Calculated properties

hexagonal antiperovskite Ba3SbN was studied in r²SCAN+rVV10 shifted to the HSE06 gap, where its long-wavelength refractive index equals 2.93, its high-frequency dielectric constant ε∞ equals 8.56, its index of refraction at 589 nm equals 3.63, its birefringence Δn at long wavelengths equals 0.077, its Δn at 589 nm equals 0.038 and its lowest photon energy with direct absorption coefficient α_dir ≥ 1 μm⁻¹ equals 1.67 eV. Within r²SCAN shifted to the HSE06 gap+SOC, BaPoB2O6 (space group R-3) is found to have a long-wavelength refractive index of 1.95, a high-frequency dielectric constant ε∞ of 3.80, an index of refraction at 589 nm of 2.02, a birefringence Δn at long wavelengths of 0.104, a Δn at 589 nm of 0.126 and a V-number of 18. AcCaPH2 (space group Cmcm) was studied in r²SCAN shifted to the HSE06 gap, where its long-wavelength refractive index equals 2.80, its high-frequency dielectric constant ε∞ equals 7.85, its index of refraction at 589 nm equals 3.30, its birefringence Δn at long wavelengths equals 0.107, its Δn at 589 nm equals 0.201 and its lowest photon energy with direct absorption coefficient α_dir ≥ 1 μm⁻¹ equals 1.72 eV. Within r²SCAN shifted to the HSE06 gap, V2PuSrO8 (space group I-4m2) is found to have a long-wavelength refractive index of 2.07, a high-frequency dielectric constant ε∞ of 4.30, an index of refraction at 589 nm of 2.15, a birefringence Δn at long wavelengths of 0.189, a Δn at 589 nm of 0.208 and a V-number of 18. UO10H2S2 (space group P21/c) was studied in r²SCAN shifted to the HSE06 gap, where its long-wavelength refractive index equals 1.62, its high-frequency dielectric constant ε∞ equals 2.61, its index of refraction at 589 nm equals 1.63, its birefringence Δn at long wavelengths equals 0.058, its Δn at 589 nm equals 0.056 and its V-number equals 48. CeNp3O8 (space group Cmmm) was studied in r²SCAN shifted to the HSE06 gap, where its long-wavelength refractive index equals 2.44, its high-frequency dielectric constant ε∞ equals 5.96, its index of refraction at 589 nm equals 3.39, its birefringence Δn at long wavelengths equals 0.075, its Δn at 589 nm equals 0.619 and its lowest photon energy with direct absorption coefficient α_dir ≥ 1 μm⁻¹ equals 2.07 eV. C6H6CdN4 (space group P-1) was studied in r²SCAN+rVV10 shifted to the HSE06 gap, where its long-wavelength refractive index equals 1.64, its high-frequency dielectric constant ε∞ equals 2.68, its index of refraction at 589 nm equals 1.66, its birefringence Δn at long wavelengths equals 0.091, its Δn at 589 nm equals 0.097 and its V-number equals 40. SnBiO2F (space group P21/m) was studied in r²SCAN shifted to the HSE06 gap, where its long-wavelength refractive index equals 2.25, its high-frequency dielectric constant ε∞ equals 5.05, its index of refraction at 589 nm equals 2.38, its birefringence Δn at long wavelengths equals 0.071, its Δn at 589 nm equals 0.126 and its V-number equals 11. TiNaRbBr6 (space group P312) was studied in r²SCAN+rVV10 shifted to the HSE06 gap, where its long-wavelength refractive index equals 1.90, its high-frequency dielectric constant ε∞ equals 3.60, its index of refraction at 589 nm equals 2.04, its birefringence Δn at long wavelengths equals 0.001, its Δn at 589 nm equals 0.003 and its V-number equals 6.5. Within r²SCAN+rVV10 shifted to the HSE06 gap, C11H11CaNO7 (space group P-1) is found to have a long-wavelength refractive index of 1.73, a high-frequency dielectric constant ε∞ of 2.99, an index of refraction at 589 nm of 1.79, a birefringence Δn at long wavelengths of 0.300, a Δn at 589 nm of 0.327 and a V-number of 13. AuCu3S2 (space group P1) was studied in r²SCAN shifted to the HSE06 gap, where its long-wavelength refractive index equals 3.08, its high-frequency dielectric constant ε∞ equals 9.48, its index of refraction at 589 nm equals 3.66, its birefringence Δn at long wavelengths equals 0.537, its Δn at 589 nm equals 0.868 and its lowest photon energy with direct absorption coefficient α_dir ≥ 1 μm⁻¹ equals 1.77 eV. Within r²SCAN+rVV10 shifted to the HSE06 gap, PuYCl6 (space group C2) is found to have a long-wavelength refractive index of 1.69, a high-frequency dielectric constant ε∞ of 2.85, an index of refraction at 589 nm of 1.71, a birefringence Δn at long wavelengths of 0.051, a Δn at 589 nm of 0.055 and a V-number of 47. Within r²SCAN+rVV10 shifted to the HSE06 gap, SrCsAsCl6 (space group P312) is found to have a long-wavelength refractive index of 1.78, a high-frequency dielectric constant ε∞ of 3.17, an index of refraction at 589 nm of 1.84, a birefringence Δn at long wavelengths of 0.008, a Δn at 589 nm of 0.010 and a V-number of 19. Within r²SCAN shifted to the HSE06 gap, AuAg3S2 (space group R32) is found to have a long-wavelength refractive index of 2.64, a high-frequency dielectric constant ε∞ of 6.95, an index of refraction at 589 nm of 2.95, a birefringence Δn at long wavelengths of 0.130, a Δn at 589 nm of 0.108 and a lowest photon energy with direct absorption coefficient α_dir ≥ 1 μm⁻¹ of 2.45 eV. Within r²SCAN+rVV10 shifted to the HSE06 gap, C17H16N4S (space group P-1) is found to have a long-wavelength refractive index of 1.95, a high-frequency dielectric constant ε∞ of 3.82, an index of refraction at 589 nm of 2.14, a birefringence Δn at long wavelengths of 0.655, a Δn at 589 nm of 0.976 and a lowest photon energy with direct absorption coefficient α_dir ≥ 1 μm⁻¹ of 2.54 eV. Within r²SCAN+rVV10 shifted to the HSE06 gap, NH4Be2(BO3)F2 (ABBF) (space group R3) is found to have a long-wavelength refractive index of 1.48, a high-frequency dielectric constant ε∞ of 2.19, an index of refraction at 589 nm of 1.49, a birefringence Δn at long wavelengths of 0.043, a Δn at 589 nm of 0.045 and a V-number of 100.